Computed values

Task: estimate the r²SCAN result for hexagonal C40 TiSi2.
Answer: net magnetization 0.00 Bohr magnetons per atom

Q: What does r²SCAN give for La2Au [P-62m]?
A: The formation enthalpy is -0.54 eV atom⁻¹.

Q: What does diffusion Monte Carlo on cohesion (with LDA's fixed nodes, against r²SCAN) give for SiO2 [P3121]?
A: The DMC correction to E_coh is 0.00 eV atom⁻¹.

Task: estimate the r²SCAN result for HfSn2 [P6222].
Answer: incompressibility 102 GPa

Q: What does r²SCAN give for CaLa4MgAg4 [P4/m]?
A: The average volume per atom is 29.1 Å³ per atom.

Q: What does the Wannier-Mott model (on r²SCAN's masses and permittivity) give for LiAcTeF2 [R-3m]?
A: The Wannier–Mott exciton Rydberg energy Ry* is 0.238 eV and the exciton radius in the hydrogenic Wannier-Mott model is 7.1 Å.

Q: What does r²SCAN give for Sc2NiAs [Fm-3m]?
A: The average volume per atom is 17.0 Å³ per atom.

Q: What does r²SCAN+rVV10 give for Cs2PbLa2S5 [R3m]?
A: The crystal density is 4.84 g/cm^3, the decomposition energy (negative if stable) is 9 meV atom⁻¹ and the E_coh per atom is 4.73 eV atom⁻¹.